1. bilayer with Bi2Te2S on top of antimony telluride: r²SCAN+rVV10 with HSE06 band edges (remark: this method failed a lab check: barrier for holes) ΔEv (Sb2Te3 relative to Bi2Te2S) 0.465 eV
2. bilayer with magnesium thioaluminate on top of In2Se3-oct: r²SCAN+rVV10 with HSE06 band edges (remark: unreliable, as it has next to no gap; this method failed a lab check: barrier for holes) ΔEv (In2Se3-oct relative to MgAl2S4) -0.550 eV
3. bilayer with magnesium thioaluminate on top of hafnium nitride chloride: r²SCAN+rVV10 with HSE06 band edges (remark: this method failed a lab check: barrier for holes) ΔEv (HfNCl relative to MgAl2S4) -1.55 eV
4. bilayer with ZrSSe on top of palladium disulfide: r²SCAN+rVV10 with HSE06 band edges (remark: this method failed a lab check: barrier for holes) ΔEv (PdS2 relative to ZrSSe) 0.0631 eV
5. bilayer with molybdenum trioxide on top of hafnium nitride bromide: r²SCAN+rVV10 with HSE06 band edges (remark: unreliable, as it has next to no gap; this method failed a lab check: barrier for holes) ΔEv (HfNBr relative to MoO3) 2.16 eV
6. bilayer with PtSeS on top of Mo0.5W0.5Se2: r²SCAN+rVV10 with HSE06 band edges (remark: this method failed a lab check: barrier for holes) ΔEv (Mo0.5W0.5Se2 relative to PtSeS) 1.18 eV
7. SnS2 on SiH: r²SCAN+rVV10 with HSE06 band edges (remark: unreliable, as it has next to no gap; this method failed a lab check: barrier for holes) ΔEv (SiH relative to SnS2) 1.83 eV
8. bilayer with zirconium nitride bromide on top of CdPSe3: r²SCAN+rVV10 with HSE06 band edges (remark: this method failed a lab check: barrier for holes) ΔEv (CdPSe3 relative to ZrNBr) 0.774 eV
9. bilayer with PtSSe on top of palladium disulfide: r²SCAN+rVV10 with HSE06 band edges (remark: this method failed a lab check: barrier for holes) ΔEv (PdS2 relative to PtSSe) -0.224 eV
10. bilayer with In2Se3-tet on top of platinum diselenide: r²SCAN+rVV10 with HSE06 band edges (remark: this method failed a lab check: barrier for holes) ΔEv (PtSe2 relative to In2Se3-tet) -0.338 eV
11. bilayer with ZrSeS on top of molybdenum ditelluride: r²SCAN+rVV10 with HSE06 band edges (remark: this method failed a lab check: barrier for holes) ΔEv (MoTe2 relative to ZrSeS) 1.02 eV
12. bilayer with Mo0.5W0.5Se2 on top of platinum disulfide: r²SCAN+rVV10 with HSE06 band edges (remark: this method failed a lab check: barrier for holes) ΔEv (PtS2 relative to Mo0.5W0.5Se2) -1.38 eV
13. bilayer with platinum dioxide on top of palladium disulfide: r²SCAN+rVV10 with HSE06 band edges (remark: this method failed a lab check: barrier for holes) ΔEv (PdS2 relative to PtO2) 1.83 eV
14. bilayer with zirconium disulfide on top of PtSSe: r²SCAN+rVV10 with HSE06 band edges (remark: this method failed a lab check: barrier for holes) ΔEv (PtSSe relative to ZrS2) 0.896 eV
15. bilayer with molybdenum disulfide on top of phosphorene: r²SCAN+rVV10 with HSE06 band edges (remark: this method failed a lab check: barrier for holes) ΔEv (phosphorene relative to MoS2) 0.821 eV
16. bilayer with hafnium disulfide on top of MoSSe: r²SCAN+rVV10 with HSE06 band edges (remark: this method failed a lab check: barrier for holes) ΔEv (MoSSe relative to HfS2) 1.26 eV
17. ZrNBr on HfSeS: r²SCAN+rVV10 with HSE06 band edges (remark: this method failed a lab check: barrier for holes) ΔEv (HfSeS relative to ZrNBr) 0.859 eV
18. bilayer with PtSeS on top of ZrSSe: r²SCAN+rVV10 with HSE06 band edges (remark: this method failed a lab check: barrier for holes) ΔEv (ZrSSe relative to PtSeS) 0.388 eV
19. MoTeSe on WSeS: r²SCAN+rVV10 with HSE06 band edges (remark: this method failed a lab check: barrier for holes) ΔEv (WSeS relative to MoTeSe) -0.122 eV
20. bilayer with PtSTe on top of platinum disulfide: r²SCAN+rVV10 with HSE06 band edges (remark: this method failed a lab check: barrier for holes) ΔEv (PtS2 relative to PtSTe) -1.65 eV
21. bilayer with zirconium nitride bromide on top of mercuric iodide: r²SCAN+rVV10 with HSE06 band edges (remark: this method failed a lab check: barrier for holes) ΔEv (HgI2 relative to ZrNBr) 0.531 eV
22. PdSe2 on MoSSe: r²SCAN+rVV10 with HSE06 band edges (remark: this method failed a lab check: barrier for holes) ΔEv (MoSSe relative to PdSe2) 0.363 eV
23. Mo0.25W0.75Te2 on ZrSeS: r²SCAN+rVV10 with HSE06 band edges (remark: unreliable, as it has next to no gap; this method failed a lab check: barrier for holes) ΔEv (ZrSeS relative to Mo0.25W0.75Te2) -1.28 eV